{"formula": "gas-phase reaction RhH(PF3)4 → Rh(PF3)4 + H", "xc": "PBE0-D3(BJ)", "remark": "not checked against measurements", "bond dissociation enthalpy, ΔH_298 [kJ/mol]": 306.2, "molar reaction entropy Δ_rS_m at 298 K and 1 bar [J/(mol K)]": 144}
{"formula": "InSb", "sg": "F-43m", "case": "cleavage on the (110) plane, cut between atomic planes 2.32 Å apart, with In and Sb outermost on both sides", "xc": "PBEsol on rescaled r2SCAN geometries", "remark": "not checked against measurements", "ideal work of separation to form two surfaces relaxed with (1×1) periodicity [J m-2]": 0.884, "rigid W_sep (both faces together, unrelaxed) [J m-2]": 1.546, "rigid-block cohesive strength estimated at the separation of maximum traction in r2SCAN [GPa]": 9.58}
{"formula": "CF2 on fluorinated rutile SnO2(110) (4.7 terminal F and 4.7 bridging F per nm²)", "case": "adsorbed without dissociation, 0.78/nm²", "xc": "RPBE-D3//r2SCAN+rVV10", "remark": "not checked against measurements; depends on the slab's thickness; at best metastable, as a reacted form is lower in r2SCAN+rVV10; a bond of the surface opens", "adsorption energy (negative if bound) [eV]": -0.38}
{"formula": "the gas-phase dissociative ionization e⁻ + MoCp2 → MoCp⁺ + Cp + 2 e⁻", "xc": "B2GP-PLYP-D3(BJ)//ωB97X-D3(BJ)", "remark": "not checked against measurements", "thermodynamic threshold (T = 0 K) [eV]": 11.33}
{"formula": "gas-phase dissociative ionization e⁻ + TeH(iPr) → TeH⁺ + iPr + 2 e⁻", "xc": "CCSD(T)//ωB97X-D3(BJ)", "remark": "not checked against measurements", "thermodynamic threshold (T = 0 K) [eV]": 11.06}
{"formula": "titanium diboride (TiB2)", "sg": "P6/mmm", "case": "molybdenum hopping between interstitial positions", "xc": "optB86b-vdW on r2SCAN geometries", "remark": "not checked against measurements; may not be converged with the cell's size", "solution energy at the highest saddle point, relative to bulk Mo [eV]": 13.33}
{"formula": "pristine TiN(100)", "case": "ordered monolayer of the phosphonic acid C8H19O3P (R-PO(OH)2 → RPO3* + H2, R = octyl), grafting density 4.48 molecules/nm², 2 per simulation cell", "xc": "rev-vdW-DF2", "remark": "this kind of calculation missed its lab check", "film thickness from the topmost atom of the uncoated substrate to the topmost atom of the monolayer, ignoring hydrogen [Å]": 10.8}
{"formula": "parallel heterobilayer of PtSe2 on GaSe with AbbA BcA stacking", "case": "stacking sequence read from the bottom up, capital letters denote anions, lattice-matched by strain", "xc": "optB86b-vdW", "remark": "not checked against measurements", "calculated band-gap energy [eV]": 1.12}